[PBEsol+DMFT at 600 K] calcium manganese chloride (CaMnCl4) [I4_1/a], double counting: following, kelvin: 600: DMFT average long-lived local moment per Mn atom = 4.9 μ_B